tetragonal Ga2HfIn (P-4m2) by DFT (r2SCAN) => enthalpy of formation -0.34 eV per atom
orthorhombic CMn2Mo (C2221) by DFT (r2SCAN) => enthalpy of formation -0.03 eV per atom
triclinic InIrO (P-1) by DFT (r2SCAN) => enthalpy of formation -0.96 eV per atom
tetragonal AlLiTe4Zn2 (I-42m) by r²SCAN+rVV10 => enthalpy of formation -0.67 eV per atom
La3MoAs5 (Pbam) by r²SCAN+rVV10 => enthalpy of formation -1.28 eV per atom
monoclinic Fe2MgN3Sc (Cm) by DFT (r2SCAN) => enthalpy of formation -0.72 eV per atom
triclinic CoFe7KMg2O16Sr (P1) by hybrid DFT (HSE06) => enthalpy of formation -1.90 eV per atom
tetragonal FeLaO6SrTc (P4/mmm) by r²SCAN+U => enthalpy of formation -2.65 eV per atom
monoclinic CaGa5Si3 (P21/m) by DFT (r2SCAN) => enthalpy of formation -0.20 eV per atom
orthorhombic CaO5UZn (Pnma) by DFT (r2SCAN) => enthalpy of formation -2.87 eV per atom
orthorhombic HfMn3N5Sr (Cmcm) by DFT (r2SCAN) => enthalpy of formation -0.89 eV per atom
orthorhombic BFeO4Sn (Pnma) by r²SCAN+U+rVV10 => enthalpy of formation -1.98 eV per atom